Computed values

Crystal  Symmetry  Functional  Remark  Result  experimental value
B6S  R-3m  r2SCAN  -  E_f -0.28 eV/atom  -
In₃Sb₂As  I-4m2, no. 119  HSE06  -  computed lowest direct bandgap 0.20 eV  -
SbAsO₃  P2₁3, no. 198  PBE  -  computed energy gap 3.84 eV  -
KSrP  P4/nmm, no. 129  PBE  -  computed energy gap 1.01 eV  -
chromium difluoride  P2₁/c, no. 14  r²SCAN+U+rVV10  -  maximum local magnetic moment 3.12 μ_B; saturation magnetisation μ_0M_s 1.27 T; energy advantage of parallel spin alignment over the best alternative arrangement 4 meV per magnetic atom  CrF2 (distorted rutile, P21/c): ordered moment 3.96 μB (for Cr)
RaRhO3  P63/mmc  r2SCAN  the magnetic order is undecided  magnetization M 0.10 μ_B/atom  -
RbHgCl₃  Pm-3m, no. 221  HSE06  -  computed lowest direct bandgap 2.19 eV; computed band gap including spin-orbit coupling 0.45 eV  -
NiFe₂OF₆  C2/c, no. 15  r²SCAN+U  -  magnetization M 0.00 μ_B/atom  -